Relaxed structures from a DFT study of Si3Ge (P-4m2) with Mg on 2.08% of the Si sites (7.5×10²⁰ cm⁻³); ordered alloy, periodic array of neutral dopants, site beside 2 Si and 2 Ge, at the undoped r2SCAN lattice

They can include metastable forms, forms that only their symmetry keeps from distorting, and reference structures, such as a clean host or a free molecule. Many lattices were held, and may come from another functional.

A doped cell (16 Ge, 1 Mg and 47 Si atoms, net moment 1.3 μB), relaxed in r2SCAN on the undoped crystal's lattice:
64
Lattice="0 0 -10.9852 7.7711 7.7711 5.4926 7.7711 -7.7711 -5.4926" pbc="T T T"
Si 5.837 -3.893 -12.38
Si 9.714 -3.726 -12.294
Ge 3.889 -3.882 -10.985
Ge 7.763 -3.865 -10.956
Ge 11.665 -3.865 -10.956
Si 7.777 -5.828 -9.581
Si 3.878 -1.934 -9.591
Si 7.754 -1.924 -9.557
Si 11.674 -1.924 -9.557
Si 7.796 1.943 -9.582
Si 11.632 1.943 -9.582
Si 5.829 -5.828 -8.242
Si 5.805 -1.919 -8.239
Si 9.714 -1.944 -8.236
Mg 1.943 1.943 -8.239
Si 5.867 1.943 -8.242
Si 9.714 1.943 -8.233
Si 13.561 1.943 -8.242
Si 5.81 -3.868 -6.92
Si 9.714 -3.891 -6.897
Si 5.819 0.008 -6.887
Si 9.714 -0.001 -6.89
Si 13.608 0.008 -6.887
Si 5.819 3.878 -6.887
Si 9.714 3.887 -6.89
Si 1.943 -0.159 -6.801
Ge 3.886 -3.885 -5.493
Ge 7.751 -3.877 -5.522
Ge 3.894 -0.02 -5.464
Ge 7.767 -0.004 -5.493
Ge 11.66 -0.004 -5.493
Ge 7.767 3.889 -5.493
Si 7.612 -5.828 -4.184
Si 3.903 -1.961 -4.065
Si 7.779 -1.952 -4.098
Si 11.649 -1.952 -4.098
Si 3.88 1.943 -4.088
Si 7.77 1.943 -4.095
Si 11.658 1.943 -4.095
Si 7.779 5.837 -4.098
Si 9.714 1.943 -2.752
Si 5.852 -1.966 -2.746
Si 1.943 -1.942 -2.744
Si 9.714 -1.904 -2.743
Si 1.943 1.943 -2.746
Si 5.827 1.943 -2.749
Si 9.714 5.79 -2.743
Si 5.852 5.852 -2.746
Si 1.943 0.006 -1.404
Si 5.847 -0.017 -1.428
Si 9.714 0.025 -1.403
Si 13.581 -0.017 -1.428
Si 5.847 3.903 -1.428
Si 9.714 3.861 -1.403
Ge 3.906 -0.008 -0.029
Ge 7.77 -0.001 0
Ge 11.657 -0.001 0
Ge 15.522 -0.008 -0.029
Ge 3.906 3.894 -0.029
Ge 7.77 3.886 0
Ge 7.763 7.751 0.029
Si 4.045 1.943 1.309
Si 7.754 5.81 1.428
Si 5.805 5.805 2.746

A doped cell (16 Ge, 1 Mg and 47 Si atoms, net moment 0.8 μB), relaxed in r2SCAN on the undoped crystal's lattice:
64
Lattice="0 0 -10.9852 7.7711 7.7711 5.4926 7.7711 -7.7711 -5.4926" pbc="T T T"
Mg 7.773 -5.826 -15.037
Si 5.805 -3.879 -12.356
Si 9.74 -3.879 -12.355
Ge 7.772 -7.759 -10.986
Ge 3.864 -3.86 -10.957
Ge 7.772 -3.891 -10.986
Ge 11.681 -3.86 -10.957
Si 7.772 -5.825 -9.583
Si 3.863 -1.912 -9.58
Si 7.772 -1.943 -9.588
Si 11.682 -1.911 -9.58
Si 3.921 1.945 -9.584
Si 7.772 1.945 -9.588
Si 11.623 1.945 -9.585
Si 5.813 -1.925 -8.265
Si 9.731 -1.925 -8.265
Si 5.831 -5.827 -8.25
Si 9.714 -5.827 -8.25
Si 1.935 -1.924 -8.232
Si 13.609 -1.924 -8.232
Si 5.852 1.945 -8.242
Si 9.692 1.944 -8.243
Si 2.116 1.946 -8.127
Si 13.428 1.946 -8.128
Si 5.823 -3.867 -6.932
Si 9.722 -3.867 -6.931
Si 1.969 -0.001 -6.863
Si 5.829 0 -6.897
Si 9.716 0 -6.898
Si 13.576 -0.001 -6.863
Si 5.829 3.89 -6.898
Si 9.716 3.89 -6.898
Ge 7.772 -3.783 -5.595
Ge 3.898 -3.892 -5.507
Ge 11.647 -3.893 -5.506
Ge 3.909 -0.021 -5.464
Ge 7.773 0.013 -5.492
Ge 11.636 -0.022 -5.465
Ge 7.772 3.877 -5.493
Si 3.91 -1.97 -4.088
Si 11.634 -1.97 -4.089
Si 7.772 -1.941 -4.098
Si 3.89 1.945 -4.093
Si 7.772 1.946 -4.084
Si 11.654 1.945 -4.093
Si 7.772 5.832 -4.1
Si 1.96 -1.957 -2.773
Si 13.584 -1.957 -2.773
Si 5.837 -1.956 -2.739
Si 9.707 -1.956 -2.739
Si 5.829 1.945 -2.742
Si 9.716 1.945 -2.742
Si 1.949 -0.016 -1.439
Si 5.826 -0.003 -1.405
Si 9.718 -0.003 -1.405
Si 13.595 -0.016 -1.439
Si 5.828 3.894 -1.406
Si 9.717 3.894 -1.406
Ge 3.874 0.01 -0.013
Ge 7.772 0.001 -0.006
Ge 11.67 0.011 -0.013
Ge 7.773 3.89 -0.005
Si 7.772 5.834 1.397
Ge 7.772 7.678 5.392
